DFT results

1. BaCaN12 [Pm, No. 6]: HSEsol+SOC (remark: doubtful: the cell and its end members may not have kept one structure) ΔE_mix vs. P21/m BaN6 and P21/m CaN6 19.69 meV per atom